DFT results

DFT-r2SCAN run on sodium tetrafluoroborate (space group I-42m) finished: net magnetization = 0.00 μB per atom
r2SCAN+rVV10 run on ScInOBr2 (space group Pmmn) finished: net magnetization = 0.00 μB per atom
r2SCAN+rVV10 run on Zn7O6Cl2 (space group P-4m2) finished: net magnetization = 0.00 μB per atom
DFT-r2SCAN run on LiCuO (space group I4/mmm) finished: net magnetization = 0.00 μB per atom